Calculated properties

Compound & Space group & Case & Theory & Remark & Result \\
\hline
Y single atom on free-standing 1L h-BN with a 5-7-7-5 Stone-Wales defect & - & relaxed adsorption configuration, approached from below & r²SCAN+rVV10 & the atom heals the defect & electrons lost by Y according to Bader charge analysis 1.05 e; Y magnetic moment (Hirshfeld) 0.86 Bohr magnetons; N↑ − N↓ 1 Bohr magnetons; shortest Y–N interatomic distance 2.39 Å; shortest Y–B interatomic distance 2.40 Å \\
diffusion of subsurface Cl toward the Si/Ti-terminated Ti$_5$Si$_3$(0001) surface & - & 2.1 × 10¹⁴ Cl atoms/cm², migration from the most favorable site 2.15–4.3 Å deep to the most favorable one no deeper than 2.15 Å & rev-vdW-DF2 & not checked against measurements & zero-point-exclusive overall barrier height 3.25 eV; change in the energy barrier on including zero-point energy -0.01 eV; pre-exponential factor at 300 °C 4.6e+12 s⁻¹ \\
wurtzite GaN with Mg on 18.8% of the cation sites and compensating vacancies on 6.25% of the N sites & - & zero stress, one Ga$_{39}$Mg$_9$N$_{45}$ SQS supercell, best unconstrained minimum-energy path found for switching 48 f.u. & HSE06 on r²SCAN+rVV10 geometries & - & calculated band gap (at the transition state) 1.5 eV \\
hydroxylated m-HfO$_2$($\bar{1}$11) surface (OH coverage: 2.3 nm⁻² terminal, 2.3 nm⁻² bridging) & - & band of the symmetric Mo-F stretch of F bonded to Mo (one mode per cell) at the reacting site after the step O-H* + MoF6 → O-MoF5* + HF, cell area 1.3 nm² & rev-vdW-DF2 & not checked against measurements; other bonds also changed, which the equation doesn't show; the product may have lower forms & IR intensity per cell from the dynamic dipole normal to the surface 67 km/mol \\
gas-phase dissociative electron attachment e⁻ + SnMe3(NCO) → SnMe2(NCO)⁻ + CH3 & - & - & CCSD(T)//ωB97X-D3(BJ) & not checked against measurements & thermochemical threshold at 0 K 0.48 eV \\
bare Mo(110) & - & band of the antisymmetric C-H stretch of CH3 bonded to Al (2 modes per cell) at the reacting site after the step AlMe3 → AlMe2* + Me*, 1.1 nm² cell & DFT (PBEsol) & not checked against measurements; the product may have lower forms & IR intensity per cell from the dynamic dipole normal to the surface 0.3 km/mol \\
Al$_3$Pt$_2$ & No. 164 & freestanding 3.11-nm-thick (0001)-oriented thin film, 30-atomic-layer slab, Al-terminated on both sides, unrelaxed spacing of 0.97 Å to the subsurface Pt layer, T = 300 K, transport along [11$\bar{2}$0], projected onto atomic spheres & r2SCAN meta-GGA & - & ballistic conductance projected onto layer 13 from the top (Al), normalised to the total 1.1 %; ballistic conductance projected onto layer 14 from the top (Pt), normalised to the total 7.0 %; ballistic conductance projected onto layer 15 from the top (Al), normalised to the total 1.0 % \\
tetragonal rutile SnO$_2$ & - & selenium replacing oxygen (Se$_{O}$), neutral charge state, relaxed off-site Se configuration & HSE06 hybrid DFT & - & minimum principal value of the onsite force-constant tensor Φ$_{ii}$ of the selenium atom 7.2 eV/Å²; on-site IFC of Se (intermediate axis) 17.8 eV/Å²; maximum principal value of the onsite force-constant tensor Φ$_{ii}$ of the selenium atom 33.1 eV/Å² \\